Computed values

r2SCAN+SOC run on Al2CuMo5 in No. 115, neutral aluminum vacancy (VAl), 32-atom cell, from the pure elements (remark: doubtful: it includes the strain energy of another functional's geometry) finished: formation energy E_f = 3.38 eV
DFT (LDA) run on SrPd4Ag in F-43m, Zr substituting for Sr, 1 in 4 (remark: doubtful: it includes the strain energy of another functional's geometry) finished: substitution energy E_sub = -0.63 eV
EV93 run on NaAgAl2Se4 in I-4 finished: CBM effective mass = 0.22 m₀
HSE12s run on ScPdGa4 in P21/m finished: density of states within about 0.4 eV of the Fermi energy = 0.226 states/eV per atom
MACE-MPA-0 (machine-learned potential) run on Zr5Te4 in I4/m, Y substituting for Zr (12-fold site), 1 in 15 finished: substitution energy E_sub = 0.54 eV
DFT-PBEsol run on InPt2Sc3(110) in No. 123, 9.3 Å film finished: specific surface energy = 1.20 J m⁻²
DFT-r2SCAN run on Ni3AgAl2 in P4/mmm finished: lattice parameter a = 2.836 Å, cell parameter along the c axis = 9.245 Å, density = 7.546 g/cm³, average nearest-neighbor distance ⟨dNN⟩ = 2.476 Å, mean interatomic distance between silver and its 14 nearest neighbouring atoms = 2.804 Å
rVV10 run on Hf4NbS10 in C2/m, P substituting for S (site 3 of 5), 1 in 30 finished: density of states within about 0.4 eV of the Fermi energy = 0.248 states/eV per atom
PET-MAD-S 1.6 (machine-learned potential) run on Rb2Al2Se3S in P1 finished: enthalpy of formation = -1.41 eV atom⁻¹
DFT-PBEsol run on ordered HfTa0.25Nb0.75N2 in No. 6, neutral hafnium vacancy (VHf) (site 2 of 4), 32-atom cell, from the pure elements finished: formation energy E_f = 3.77 eV
HSE12 run on In2PdSc(110) in No. 12, 11.2 Å film finished: density of states within about 0.2 eV of the Fermi energy = 0.505 states/eV per atom
rVV10 run on HfZrTi2S8 in C2/m, sheet, 2 layers finished: IP = 6.28 eV